First-principles data

Within DFT (r2SCAN), the (110) surface of Y3Cu (P4/mmm) (12.2 Å film) is found to have a surface energy γ of 1.01 J m-2.
Within DFT (LDA), the (1 0 0) surface of InTaO3 (C2/m) (t_film = 9.5 Å) (remark: doubtful: it includes the strain energy of another functional's geometry) is found to have a surface energy γ of 0.90 J m-2.
Within PET-OMat-S (machine-learned potential), the (101) surface of Ni8P (I4/mmm) (9.4 Å film) is found to have a surface energy γ of 2.20 J m-2.
Within mBEEF, the (0 1 0) surface of Ru3Pt2Ag (Cm) (t_film = 8.1 Å) (remark: doubtful: it includes the strain energy of another functional's geometry) is found to have a surface energy γ of 2.16 J m-2.
The (1 0 0) surface of NiAu5 (C2/m) (t_film = 13.1 Å) was studied in hybrid DFT (HSE06) (remark: doubtful: it includes the strain energy of another functional's geometry), where its surface energy γ equals 0.97 J m-2.
The (1 0 1) surface of Y2RuF2 (I4/mmm) (t_film = 13.5 Å) was studied in vdW-DF2 (remark: doubtful: it includes the strain energy of another functional's geometry), where its surface energy γ equals 1.08 J m-2.
The (001) surface of UGeO4 (I41/a) (5.5 Å film) was studied in DFT (r2SCAN) (remark: doubtful: the cell isn't fully relaxed), where its surface energy γ equals 0.94 J m-2.
Within PET-OMAD-S (machine-learned potential), the (11-20) surface of Cd2HgSe2Te (P3m1) (t_film = 6.6 Å) is found to have a surface energy γ of 0.27 J m-2.
The (11-20) surface of Pb3Sn2STe4 (R3m) (t_film = 8.9 Å) was studied in DFT (PBEsol), where its surface energy γ equals 0.31 J m-2.
Within PET-OMat-S (machine-learned potential), the (1 0 0) surface of Y6In5Ga (Cmmm) (t_film = 7.8 Å) is found to have a surface energy γ of 0.85 J m-2.
The (101) surface of AgCu5Zn4 (P4/mmm) (5.7 Å film) was studied in DFT (LDA) (remark: doubtful: it includes the strain energy of another functional's geometry), where its surface energy γ equals 1.71 J m-2.
Within HISS, the (0 0 1) surface of PtPd8Sn2 (Immm) (t_film = 5.9 Å) (remark: doubtful: it includes the strain energy of another functional's geometry) is found to have a surface energy γ of 1.47 J m-2.
The (110) surface of MgHfZrAg (P4mm) (11.1 Å film) was studied in DFT (r2SCAN), where its surface energy γ equals 1.63 J m-2.
Within EAM (force field), the (1 0 0) surface of ZrAgAl (Cmcm) (t_film = 9.3 Å) is found to have a surface energy γ of 1.41 J m-2.
The (1 1 0) surface of TiTaW2 (F-43m) (t_film = 6.7 Å) was studied in DFT (r2SCAN), where its surface energy γ equals 2.80 J m-2.
The (0 1 0) surface of α-OsP4 (t_film = 4.7 Å) was studied in DFT (r2SCAN), where its surface energy γ equals 1.56 J m-2.
The (1 0 1) surface of Zr5Fe4Rh (P4/mmm) (t_film = 9.3 Å) was studied in DFT (LDA) (remark: doubtful: it includes the strain energy of another functional's geometry), where its surface energy γ equals 2.90 J m-2.
The (100) surface of Ru2Rh3Pt4 (C2/m) (10.9 Å film) was studied in mBEEF (remark: doubtful: it includes the strain energy of another functional's geometry), where its surface energy γ equals 2.83 J m-2.
Within HISS, the (11-20) surface of CsAgTeCl6 (P312) (t_film = 3.5 Å) (remark: doubtful: it includes the strain energy of another functional's geometry) is found to have a surface energy γ of 0.27 J m-2.
The (0 1 0) surface of ordered Zr0.75Ti0.25O2 (Cmmm) (t_film = 10.2 Å) was studied in hybrid DFT (HSE06), where its surface energy γ equals 1.01 J m-2.
Within r2SCAN+SOC, the (11-20) surface of CsLuTe2 (R-3m) (t_film = 8.8 Å) (remark: doubtful: it includes the strain energy of another functional's geometry) is found to have a surface energy γ of 0.36 J m-2.
Within r2SCAN+D3(BJ), the (11-20) surface of Cd3HgS2Te2 (P3m1) (t_film = 4.4 Å) (remark: doubtful: it includes the strain energy of another functional's geometry) is found to have a surface energy γ of 0.30 J m-2.
Within optB88-vdW, the (1 1 0) surface of Ir2Ni (Immm) (t_film = 13.0 Å) (remark: doubtful: it includes the strain energy of another functional's geometry) is found to have a surface energy γ of 2.52 J m-2.
Within HSE12s, the (010) surface of MgRhSi2 (Cmcm) (17.9 Å film) (remark: doubtful: it includes the strain energy of another functional's geometry) is found to have a surface energy γ of 1.23 J m-2.
The (10-10) surface of CoAlF6 (R-3) (t_film = 4.3 Å) was studied in DFT (LDA) (remark: doubtful: it includes the strain energy of another functional's geometry), where its surface energy γ equals 0.80 J m-2.
The (10-11) surface of Mg2ScPd2 (P-3m1) (t_film = 12.7 Å) was studied in BLYP (remark: doubtful: it includes the strain energy of another functional's geometry), where its surface energy γ equals 0.68 J m-2.
Within DFT (LDA), the (0 0 1) surface of Co2Cu2Al (I4/mmm) (t_film = 21.3 Å) is found to have a surface energy γ of 2.14 J m-2.
The (0 0 1) surface of NiCuAl (Cmcm) (t_film = 3.8 Å) was studied in DFT (LDA) (remark: doubtful: it includes the strain energy of another functional's geometry), where its surface energy γ equals 2.26 J m-2.
The (0 0 1) surface of PdAsS (P213) (t_film = 8.9 Å) was studied in MACE-MPA-0 (machine-learned potential), where its surface energy γ equals 0.48 J m-2.
Within PET-MAD-S 1.6 (machine-learned potential), the (100) surface of K3F2Br (Immm) (12.8 Å film) is found to have a surface energy γ of 0.33 J m-2.
Within DFT (PBEsol), the (10-11) surface of Ir2Ni3 (R-3m) (t_film = 9.1 Å) is found to have a surface energy γ of 2.81 J m-2.
Within DFT (PBEsol), the (11-20) surface of ordered AlP0.5As0.5 (P-6m2) (t_film = 5.5 Å) is found to have a surface energy γ of 0.58 J m-2.